Crystal; Symmetry; System; Functional; Remark; Result
a-Al2O3 with an OH site density of 7.2 sites/nm²; -; "reaction O-H* + AlMe3 → O-AlMe2* + CH4 (AlMe3 = trimethylaluminium) at a full inhibitor layer of acetic acid (bound by AcOH + OH* → C2H3O2* + H2O; 5.4 per nm²), cell footprint 1.11 nm², gas pressure set to 10 Pa"; transition-state theory on rev-vdW-DF2//r²SCAN+rVV10; "not checked against measurements; from a constrained structure, not a true saddle; one patch of a glass that a learned potential made; the reference layer relaxed to a lower form; the slab has a lower form; with estimated vibrations"; "Arrhenius activation energy referenced to the adsorbed state at 250 °C 1.39 eV; decadic logarithm of the rate coefficient in s⁻¹ for reaction out of the adsorbed state at 250 °C -0.3; lg(k_rev/s⁻¹), T = 250 °C 9.2; log10 of the reactive sticking coefficient at 250 °C -8.7"
aluminum arsenide; -; silicon replacing arsenic, N_defect = 1e20 cm^-3, charge state -1, free-carrier scattering omitted; r²SCAN + T-matrix and Boltzmann transport; "this method missed its lab check on dopants that give free carriers; the defect's scattering is probably a little low"; "avg. phonon-defect scattering rate (ΔIFC only, f = 0.5 THz) 0.0014 ns⁻¹; avg. phonon-defect scattering rate (ΔIFC only, f = 1 THz) 0.024 ns⁻¹; avg. phonon-defect scattering rate (ΔIFC only, f = 1.5 THz) 0.14 ns⁻¹; avg. phonon-defect scattering rate (ΔIFC only, f = 2 THz) 0.61 ns⁻¹; avg. phonon-defect scattering rate (ΔIFC only, f = 3 THz) 13 ns⁻¹; avg. phonon-defect scattering rate (ΔIFC only, f = 4 THz) 10 ns⁻¹"
*CH3C(O)CHC(CH2)O + *O → *CH2C(O)CHC(CH2)O + *OH on Ni(111); -; -; optB88-vdW//rev-vdW-DF2; not checked against measurements; reaction energy E_rxn, non-interacting separate adsorbates 0.25 eV
a-SiO2 with an OH site density of 4.1 sites/nm²; -; "tetrakis(dimethylamido)hafnium adsorbed on a full inhibitor layer of (3-aminopropyl)triethoxysilane (bound by APTES + H* → SiC7H18NO2* + C2H6O; 1.4 per nm²), 1.45 nm² surface unit cell"; r²SCAN+rVV10; "not checked against measurements; one patch of a glass that a learned potential made; the slab has a lower form"; adsorption energy for molecular (undissociated) adsorption, negative if favourable -0.75 eV
extra H atom at an interstitial site near the amorphous SiO2/amorphous InGaZnO4 interface; -; 4.1 Å deep in the amorphous SiO2 measured from interface #2, number of bonds: 1 to O for charge +1 e, 1 to Si for charge -1 e; HSE06; "one site in one model; one charge is only metastable; not converged with the cell's size; this method missed its lab check"; "ε(+1/-1) − E_VBM, a-InGaZnO4 3.56 eV; thermodynamic transition level (+1/-1), energy below the conduction band minimum of amorphous InGaZnO4 -0.94 eV; ε(+1/-1) − E_VBM, a-SiO2 4.44 eV; thermodynamic transition level (+1/-1), energy below the conduction band minimum of amorphous SiO2 3.03 eV"
GaMe3 adsorbed on Si0.5Ge0.5(100)-(2×1), with one H on each dimer atom; -; molecular adsorption, coverage 0.82 nm⁻²; r²SCAN+rVV10; "one random arrangement of the alloy; at best metastable, as a reacted form is lower in r2SCAN+rVV10"; "net Bader charge of the adsorbate -0.06 e; change in vacuum level on adsorption 0.16 eV"
tetragonal P42/nmc Hf0.5Zr0.5O2 with Y substituting 6.25% of the cation sites and charge-compensating vacancies on 1.56% of the O sites; -; εxx = εyy = -2% referred to the polar phase's (001) plane, this phase's own lowest-energy orientation, one SQS realization, Hf15Zr15Y2O63; r²SCAN+rVV10; this method missed its lab check; "average low-frequency dielectric constant at constant strain 36.1; static permittivity normal to the film at fixed strain, with its fourfold axis in the film's plane 44.6; smallest principal static relative permittivity, strain-clamped 20.7; middle principal static relative permittivity at fixed strain 41.5; maximum principal value of the clamped static dielectric tensor (constant strain) 46.0"
bare amorphous InGaZnO4; -; C atom (bonded to 2 H and C, and to Ga of the surface) of intact adsorbed C2H4, coverage 0.86 per nm²; r²SCAN ΔSCF on r²SCAN+rVV10 geometries; "its lab check passed, but had no case like this; one small patch, and a learned potential made the glass; a bond of the surface opens"; C 1s binding energy (referenced to the vacuum level of the adsorbate-free surface, calibrated to one measured line) 289.50 eV
ilmenite-type PbSnO3; -; stress-free, space group R-3; HSE06 on r²SCAN+rVV10 geometries; "not checked against measurements; the ilmenite-type cell's phonons weren't tested"; calculated energy gap 4.03 eV
monoclinic zirconia; P2_1/c, #14; bismuth replacing zirconium, charge state +1; r²SCAN; -; "q_Bader(O) averaged over 3 atoms 2.1 Å from the defect center -1.23 e; q_Bader(O) averaged over 3 atoms 2.2 Å from the defect center -1.27 e; Bader charge of one O atom 2.3 Å from the defect center -1.30 e; Bader charge of one Zr atom 3.4 Å from the defect center 2.66 e; q_Bader(Zr) averaged over 5 atoms 3.5 Å from the defect center 2.67 e; Bader charge of one O atom 3.6 Å from the defect center -1.30 e"
HfZrO4; Pc; W on Hf's site next to interstitial O, polar orthorhombic phase, Hf and Zr in alternate (001) planes, charge +2, on the O site with 2 Zr at 2.04 to 2.16 Å and 1 Hf at 2.13 Å; r²SCAN; such values missed their lab check; "ΔEB(O 1s) w.r.t. perfect bulk (initial-state approx., 1 atom, 0.9 Å from defect center) 3.07 eV; ΔEB(O 1s) w.r.t. perfect bulk (initial-state approx., 1 atom, 1.5 Å from defect center) 2.56 eV; ΔEB(O 1s) w.r.t. perfect bulk (initial-state approx., 1 atom, 1.8 Å from defect center) 0.75 eV; ΔEB(O 1s) w.r.t. perfect bulk (initial-state approx., 1 atom, 1.9 Å from defect center) 1.21 eV; initial-state O 1s BE shift vs. pristine bulk (one atom at 2.5 Å from the defect center, lower-valued of 2 distinct environments there) 0.77 eV; initial-state O 1s core-level binding energy shift relative to the pristine crystal for an atom 2.5 Å from the defect center (higher value of 2 inequivalent site types at that distance) 1.52 eV"
gas-phase dissociative electron attachment e⁻ + GaH(OMe)2 → GaH(OMe) + OCH3⁻; -; -; CCSD(T)//ωB97X-D3(BJ); not checked against measurements; thermodynamic energy threshold E_thr at 0 K 2.46 eV
isolated Rb⁰–In⁰ atom pair; -; lowest-energy state found, with respect to the isolated atoms; scalar-relativistic ωB97M-V; not checked against measurements; "interatomic potential energy U(r) at r = 1.3 Å 66.91 eV; interatomic potential energy U(r) at r = 1.4 Å 46.65 eV; interatomic potential energy U(r) at r = 1.5 Å 32.80 eV; interatomic potential energy U(r) at r = 1.6 Å 23.22 eV; interatomic potential energy U(r) at r = 1.8 Å 11.86 eV; interatomic potential energy U(r) at r = 2 Å 6.140 eV"
gas-phase dissociative electron attachment e⁻ + c-C4H3F5 → C4H3F4 (SMILES F[C]1CC(F)C1(F)F) + F⁻; -; parent molecule: 1,1,2,2,3-pentafluorocyclobutane; r²SCAN-D4//ωB97X-D3(BJ); not checked against measurements; thermodynamic energy threshold E_thr at 0 K 1.61 eV
monoclinic hafnium oxide; -; titanium interstitial defect, charge +3, spin 1/2, about C1 symmetry, nucleus: Ti with 6 O at 1.89 to 2.67 Å and 2 Hf at 2.57 to 2.69 Å, part of the defect and with the most spin; DD-PBE0 on HSE06 geometries; -; net unpaired spin inside the atomic Voronoi polyhedron 0.738 electrons
Si(110) with top-site H termination (one H per top Si atom) and 9.6 F per nm² substituted for H; -; removal of one surface atom as SiF4(g), surface unit cell of 1.25 nm²; r²SCAN+rVV10; "not checked against measurements; an upper bound"; removal energy of the most easily removed site found, with surface species providing any ligands 3.00 eV
F_O defect in amorphous Ga2O3; -; at an O site with original Ga–O bond lengths of 1.82, 1.84 and 1.89 Å; HISS; "a learned potential made the glass; not checked against measurements; one site in one model; the ion has left its site, so it's more like an interstitial near a neutral vacancy"; (-/+) CTL below the CBM 0.33 eV
4H-SiC; P63mc; vacancy of C next to a vacancy of Si, on the hexagonal site of Si and the quasi-cubic site of C, net spin 1 μB at charge +1 and 2 μB at charge 0; HSE06; "the spin is unsure; may be a broken-symmetry spin state; such energies were too low in their lab check"; "vertical emission energy for recombination of a conduction band electron with the defect in charge state +1 1.84 eV; vertical absorption energy for exciting an electron from the defect at charge 0 to the conduction band 2.37 eV; Eem for hole capture at q = 0 (vertical, if radiative) 0.77 eV; vertical hole photoionization energy of the defect in charge state +1 1.30 eV"
(0001) graphite surface; -; one impact of a neutral 14 eV Ar atom, θi = 60° from the normal, impact parameters b1 = 1.38 Å and b2 = 1.31 Å (both top-layer C), Ts = 0 K; RPBE molecular dynamics; "not checked against measurements; the slab relaxed to another structure in this functional; one trajectory, not a mean"; "deepest penetration of the argon projectile beneath the uppermost slab atom (negative if it stays above that atom) -1.92 angstrom; greatest recoil energy of any of the slab's atoms 0.63 eV"
gaseous RuI2(CO); -; name: carbonyldiiodoruthenium; r²SCAN-D4//ωB97X-D3(BJ); not checked against measurements; "vertical ionization energy 8.32 eV; adiabatic electron affinity (EA_a) 3.16 eV"
hafnium disilicide; Cmcm, #63; silicon vacancy defect; PBEsol + transition-state theory with r²SCAN vibrations; the same calculation in r2SCAN missed its lab check on diffusion in compounds; log10 of the defect diffusion coefficient along the c axis in cm²/s at 300 °C -5.9
H2O on δ-Ni2Si(100), Ni-terminated, in the b < a < c axis setting; -; -; RPBE//rev-vdW-DF2; the same calculation in rev-vdW-DF2 missed its lab check on binding energies; "adsorption free energy in the harmonic approximation at 200 °C and 10 Pa 0.73 eV; adsorption free energy in the harmonic approximation at 300 °C and 10 Pa 0.93 eV; adsorption free energy in the harmonic approximation at 400 °C and 10 Pa 1.13 eV"
BN; F-43m; Si on B's site, charge +1, no free-carrier scattering, 1e20 defects/cm³; r²SCAN + T-matrix and Boltzmann transport; "this method missed its lab check on dopants that give free carriers; the defect's scattering is probably a little low"; phonon thermal conductivity at 300 K with defect-induced force-constant changes but no mass difference 698 W/(m·K)
gaseous [AlF3]2; -; name: aluminium trifluoride dimer; B2GP-PLYP-D3(BJ)//ωB97X-D3(BJ); -; "vertical ionization energy 14.92 eV; AIE 13.85 eV"